the gas-phase dissociative ionization e⁻ + NH2Br → NHBr + H⁺ + 2 e⁻; PBE0-D3(BJ)//ωB97X-D3(BJ) (remark: not checked against measurements); thermochemical reaction threshold ΔE(0 K) 17.44 eV
gas-phase ion-pair formation e⁻ + MoO2Cl(NMe2) → MoO2(NMe2)⁺ + Cl⁻ + e⁻; B2GP-PLYP-D3(BJ)//ωB97X-D3(BJ) (remark: not checked against measurements); thermochemical reaction threshold ΔE(0 K) 8.66 eV